Computed values

r2SCAN gives CaNi3Zn2 (Cmmm, no. 65) a bulk modulus of 112 GPa.
r2SCAN predicts that NiNb3S6 (P6_322, no. 182) has a bulk modulus of 88 GPa.